Simulation summary

Tersoff (force field) run on GeSi5 (space group C2/m), uniaxial [010] strain of +2% finished: atomic volume = 20.6 Å³ per atom